Calculated properties

According to DFT-PBE, CoNi3O4 (Cmmm, orthorhombic) (under uniaxial strain of +1% in the [001] direction) has a V/N of 9.5 Å^3/atom.
At the DFT-PBE level, hexagonal cadmium selenide (+1.2% (0001) biaxial strain) shows a frequency of the lowest Γ-point optical mode (negative values denote imaginary frequencies) of 37.40 cm^-1.